GGA-PBEsol predicts that the B1 LiCl (110) surface (slab thickness = 7.2 Å) has an average nearest-neighbor distance ⟨dNN⟩ of 2.362 angstrom, a separation of the film's two opposite outermost atomic planes of 5.486 angstrom and a smallest interatomic separation of 2.336 angstrom.